First-principles data

Q: What does HSE give for P_In near the Al₂O₃/In-terminated InP(001) interface (0.9 Å into the InP from interface 1, the upper cation-terminated (001) face of InP against Al2O3, at a site bonded to 3 O + 2 P) (remark: one site in one model; one charge is only metastable; a charge may be bound only by the small cell; this method missed its lab check; includes rebonding)?
A: The trap energy E_T − E_v in InP band-edge reference, vertical transition -1 → -2 is 2.07 eV, the Franck-Condon shift in the final state of the -1 → -2 charge transition is 0.56 eV, the trap energy E_T − E_v in InP band-edge reference, vertical transition -2 → -1 is 0.63 eV, the Franck-Condon shift in the final state of the -2 → -1 charge transition is 0.88 eV and the offset ΔQ of the potential energy minima in the configuration coordinate diagram, -1/-2 is 10.8 amu^½ Å.

Q: What does HSE give for interstitial H near the interface of HfO2 on In-terminated InP(001) (0.1 Å into the amorphous HfO2 from interface 2, the lower cation-terminated (001) face of InP against HfO2, bonded to 1 O at charge +1, bonded to 1 O at charge -1) (remark: one site in one model; a metastable level; includes a wider rearrangement of the stack; the H stays a proton, with its electrons on the stack's own atoms; this method missed its lab check; includes rebonding)?
A: The trap energy E_T − E_v in InP band-edge reference, vertical transition -1 → 0 is 0.31 eV, the Franck-Condon shift in the final state of the -1 → 0 charge transition is 0.79 eV and the offset ΔQ of the potential energy minima in the configuration coordinate diagram, 0/-1 is 25.6 amu^½ Å.